{"compound": "SrAl2SiO3N2", "space_group": "P212121", "method": "r2SCAN shifted to the HSE06 gap", "direct absorption edge (α = 1 μm⁻¹) [eV]": 6.27, "theoretical blueshift of the absorption onset from the bandgap [eV]": 0.98, "direct absorption edge (α = 10 μm⁻¹) [eV]": 6.88, "direct optical absorption coefficient α at λ = 589 nm [per μm]": 0.00, "ideal solar cell efficiency for a 0.5 μm thick absorber with direct absorption only [%]": 0.0}
{"compound": "C24H26Co", "space_group": "P-1", "method": "HSE06", "theoretical lowest direct bandgap [eV]": 2.66}
{"compound": "Cu2Rb4SbP", "space_group": "Amm2", "method": "r2SCAN+rVV10", "cell volume per atom [Å3/atom]": 31.9}
{"compound": "Zn2PdCl6", "space_group": "C2/c", "method": "r2SCAN+rVV10", "energy above the convex hull [meV atom⁻¹]": 50, "cohesive energy (E_coh) [eV atom⁻¹]": 2.88, "crystal density [g/cm3]": 3.52}